Computed values

Au0.254Rh0.746 (space group Fm-3m), random alloy by r2SCAN meta-GGA -> volume per atom 14.7 A^3/atom
ordered Cd₀.₇₅Zn₀.₂₅Se (space group P4̄3m, cubic), Cd vacancy (V_Cd) by HSE06 hybrid DFT (remark: further charges may be stable) -> (2+/0) transition level above the valence band 0.41 eV, (2+/0) transition level below the conduction band 1.29 eV, (0/2−) transition level above the valence band 0.82 eV, (0/2−) transition level below the conduction band 0.88 eV
Bi4In2S9 (space group P-3c1), (0001) surface, ending in In over 3 S, from the bulk band edges by HSE06 hybrid DFT -> EA 5.34 eV
Mg(NH₃)₂Cl₂ (space group C2/m, monoclinic), H vacancy (V_H), 8j site at (0.19, 0.4, 0.86), in equilibrium with the host's decomposition products by r²SCAN+rVV10 with HSE06 band edges (remark: The perfect crystal gains by a distortion that a defect or a carrier set off in another calculation, so it is probably unstable at 0 K, and these numbers are for the undistorted form) -> formation energy with the Fermi level at midgap 2.20 eV
Li₂HfO₃ (space group C2/c, monoclinic), Li self-interstitial (Liᵢ) by r²SCAN with HSE06 band edges (remark: further charges may be stable) -> photoluminescence linewidth at 300 K for recombination of a valence-band hole with the defect in charge state 0 0.75 eV
cubic CdTe, Ag-P pair (Ag_Cd–P_Te) by HSE06 hybrid DFT -> binding energy for EF = Ev + Eg/2 (energy released on pairing) -0.46 eV, binding energy for n-type limit, EF = Ec (energy released on pairing) -0.54 eV
TlBrF (space group Pm, monoclinic) by r²SCAN+rVV10 -> calculated 1L band gap 2.28 eV
ScV3O9 (space group C2/c), (100) surface, ending in half a plane of Sc over O by r2SCAN meta-GGA -> γ_surf 0.75 J m-2